Simulation summary

[hybrid DFT (HSE06)] AuTlSb in Pna2_1, neutral Tl vacancy (site 2 of 2), 24-atom host supercell: average DOS within approximately ±0.4 eV of the Fermi level = 0.256 states/eV per atom
[DFT (r2SCAN)] ordered Hf0.5Zr0.5TaNb in Cm: lattice constant a = 8.214 Å, lattice constant b = 4.742 Å, lattice constant c = 2.987 Å, mass density = 11.66 g/cc, mean NN distance = 2.864 Å, average distance from Hf to its 14 nearest neighbors = 3.105 Å
[hybrid DFT (HSE06)] La3FeAl3Si2 in P31m, neutral Al vacancy, 27-atom cell: average DOS within approximately ±0.4 eV of the Fermi level = 0.297 states/eV per atom, spin polarization ratio near the Fermi energy = 11.88 %, total spin magnetic moment of the cell = 6.992 μB, largest on-site spin moment = 2.977 μB
[DFT (r2SCAN)] SrMg6Al2 in P4/mmm, K-on-Sr substitution, 1 out of 4: average DOS within approximately ±0.4 eV of the Fermi level = 0.384 states/eV per atom
[hybrid DFT (HSE06)] Cs2AuCuSe2(010) surface in C2/m, 5.4 Å thick film: mean NN distance = 2.700 Å, film thickness measured between the outermost atomic centers = 3.908 Å, shortest nearest-neighbor distance = 2.289 Å
[GAM] Y8CTe3S3 in R-3m, neutral Y vacancy (3-fold site), 30-atom host supercell: average DOS within approximately ±0.4 eV of the Fermi level = 0.530 states/eV per atom
[DFT (r2SCAN)] CaSn2Te3(010) surface in Immm, 9.4 Å thick film: electron affinity = 3.51 eV
[HSE03] Pd4Au5 in I4/mmm: theoretical electronic band gap = 0.00 eV
[DFT (r2SCAN)] Ag3PS4 in Pmn2_1, Te-on-S substitution (site 2 of 3), 1 out of 16: lattice constant a = 7.685 Å, lattice constant b = 6.909 Å, lattice constant c = 6.572 Å, average distance from the dopant atom to the nearest neighboring atom = 2.449 Å, change in average atomic volume = 1.747 %
[r²SCAN+rVV10] SrCa5Zn4 in P4/mmm, (101) surface, 10.8 Å film: workfunction = 3.17 eV
[DFT (PBEsol)] Mg2FeTaO6 in R3, neutral Ta vacancy, 40-atom host supercell (remark: not the ground state): total spin magnetic moment of the cell = 15 μB, largest on-site spin moment = 3.799 μB
[DFT (r2SCAN)] TaPd in P4/nmm, Na-on-Ta substitution, 1 out of 16: average DOS within approximately ±0.4 eV of the Fermi level = 0.447 states/eV per atom
[AM05] Ta2Mo2C3 in C2/m, (010) surface, 6.2 Å film (remark: doubtful: it includes the strain energy of another functional's geometry): surface energy = 3.67 J/m2
[hybrid DFT (HSE06)] In2Ga2P3As in Pm, neutral Ga-on-As antisite (next to 3 Ga and 1 In), 32-atom cell: theoretical largest E_g near the Fermi energy = 0.527 eV, theoretical HOMO-LUMO gap = 0.000 eV
[HISS] Cd3Zn2S2Te3 in Imm2, (100) surface, 4.3 Å film: theoretical electronic band gap = 2.48 eV
[DFT (PBEsol)] CaCdPH(11-20) surface in P6_3mc, 6.3 Å thick film: surface energy = 0.79 J/m2